Computed values

formula & symmetry & case & method & result & measured \\
\hline
molybdenum mononitride & Pm-3m & - & HSE06 & near-Fermi-level density of states (DOS, window half-width ≈ 0.4 eV) 0.256 states/eV per atom & - \\
InHf₂N & P6₃/mmc & - & r²SCAN+SOC & near-Fermi-level density of states (DOS, window half-width ≈ 0.4 eV) 0.331 states/eV per atom & - \\
AlCuAg₂Sc₄ & R-3m & Zn dopant on an Ag site, 1/8 substitution & r²SCAN+D3(BJ)+SOC & near-Fermi-level density of states (DOS, window half-width ≈ 0.4 eV) 0.721 states/eV per atom & - \\
Ga₈BiTi₁₅N₈ & P3m1 & - & OFR2 & near-Fermi-level density of states (DOS, window half-width ≈ 0.4 eV) 0.475 states/eV per atom & - \\
Nb₃CN₂ & R32 & neutral Nb vacancy (site 1 of 2), 48-atom simulation cell & r2SCAN & near-Fermi-level density of states (DOS, window half-width ≈ 0.4 eV) 0.357 states/eV per atom & - \\
Sc₅As₄S & I4/m & P dopant on an As site, 1/16 substitution & PBEsol & near-Fermi-level density of states (DOS, window half-width ≈ 0.4 eV) 0.239 states/eV per atom & - \\
PdCo₃ & P4/mmm & Au dopant on a Pd site, 1/8 substitution & PBEsol & near-Fermi-level density of states (DOS, window half-width ≈ 0.4 eV) 1.100 states/eV per atom; spin polarization near the Fermi level -66.93 %; net spin magnetization integrated over the cell 43.3 μB; highest spin magnetic moment among all atomic sites 1.791 μB & - \\
L10 manganese aluminum & - & - & TM & near-Fermi-level density of states (DOS, window half-width ≈ 0.4 eV) 0.561 states/eV per atom; spin polarization near the Fermi level -38.02 %; highest spin magnetic moment among all atomic sites 2.482 μB & MnAl (τ, P4/mmm): ordered moment = 1.94 μB (for Mn) \\